| Formula | Space group | System | Theory | Remark | Static εr | measured |
|---|---|---|---|---|---|---|
| Li₂H₄O₂BrI | Pmm2, No. 25 | - | r2SCAN+D3(BJ)-ATM | - | 12.4 | - |
| Mg₃ZnSe₂Te₂ | C2, No. 5 | - | PBEsol | - | 8.5 | - |
| NaLi₃Sr₂S₄ | Cm, No. 8 | same cell size and shape as NaLi₃Sr₂Se₄ | r2SCAN | - | 13.3 | - |
| Cu2InGaTe4 | I-4 | - | r2SCAN | doubtful | 12.5 | - |
| Ba2Al2O5 | C2/m | - | r2SCAN | - | 17.3 | - |
| MgCdO2 | R-3m | - | PBEsol | - | 15.9 | - |
| AlO | Immm, No. 71 | - | PBEsol | - | 9.6 | - |
| H₄PF | P-43m, No. 215 | - | PBEsol | doubtful: two programs disagree under PBEsol | 86.0 | - |
| Bi₂In₂S₅O | P1, No. 1 | - | r2SCAN | - | 39.7 | - |
| KNaAsH | P3m1, No. 156 | - | PBEsol | doubtful | 13.1 | - |
| Mg₄BeCdTe₆ | Cm, No. 8 | - | PBEsol | - | 8.8 | - |
| Na₂BeGeSe₃S | P1, No. 1 | -1.5% equibiaxial strain in (001) | r2SCAN | - | 9.2 | - |
| Mg₂Cd₃S₅ | R3m, No. 160 | - | r2SCAN | - | 7.8 | - |
| RbK2NbO4 | I-42m | - | PBEsol | - | 6.3 | - |
| Y₂ScCu₃O₆ | C2/m, No. 12 | - | r2SCAN | - | 11.2 | - |
| A-type Y₂O₃ | - | +0.8% equibiaxial strain in (0001) | r2SCAN | - | 19.4 | unstrained Y2O3 (cubic, Ia-3): static permittivity 15 |
| BaSnWO₆ | P312, No. 149 | - | r2SCAN | - | 15.4 | - |
| HfThCl8 | I-4m2 | +0.5% biaxial strain in the (110) plane | PBEsol | - | 12.5 | - |
| Ba2Sr2SSe3 | Pmmm | - | PBEsol | - | 14.8 | - |
| CaHfGeO5 | C2/c | +3% biaxial strain in the (001) plane | r2SCAN | - | 17.6 | - |
| Sr₂TaNbO₇ | Cm, No. 8 | -3% equibiaxial strain in (001) | PBEsol | - | 9.5 | - |
| BeZn2STeSe | C2 | - | r2SCAN | - | 9.6 | - |
| RbCa₂Cl₅ | Immm, No. 71 | 6 GPa | r2SCAN | - | 6.0 | - |
| HfPdGe | F-43m, No. 216 | - | AM05 | - | 21.8 | - |
| B₇P₂As₃Sb₂ | R3m, No. 160 | - | PBEsol | - | 10.6 | - |
| MgGeP2O8 | C2/m | - | PBEsol | - | 8.9 | - |
| InAlWO₆ | P-31c, No. 163 | +1% equibiaxial strain in (0001) | r2SCAN+D3(BJ)-ATM | - | 22.7 | - |
| HfZrGe2O8 | I-4 | - | PBEsol | - | 18.3 | - |
| LiNa2BiBr6 | R3 | - | r2SCAN | - | 9.1 | - |
| Sr₂Sb₂O₅ | C2/m, No. 12 | - | PBEsol | - | 22.1 | - |
| MgAgScTe₃ | Cm, No. 8 | - | PBEsol | - | 10.0 | - |
| SrGeF₆ | Fm-3m, No. 225 | +1.2% equibiaxial strain in (111) | PBEsol | - | 4.7 | - |